DFT results

ωB97X-D3(BJ) run on gaseous HfI2, name: hafnium diiodide finished: distance from the hafnium centre to a ligand iodine atom = 2.640 Å, ∠I–Hf–I = 180 deg
ωB97X-D3(BJ) run on transition state for HfI4 + HOSiH2OSiH2OH → Hf(OSiH2OSiH2OH)I3 + HI in the gas phase, singlet path, step 1 of 2; path: proton relay through the neighboring OH; second reactant: a molecular model of a pair of neighbouring silanols; surface modeled: silica finished: Hf–I distance (bond broken in the reaction) = 2.93 Å, Mayer bond index of the Hf-I bond that the reaction cleaves = 0.65, H-O distance (shorter bond that the reaction breaks) = 1.07 Å, H-O Mayer bond order (shorter bond that the reaction breaks) = 0.67, H-O distance (longer bond that the reaction breaks) = 1.92 Å, H-O Mayer bond order (longer bond that the reaction breaks) = 0.07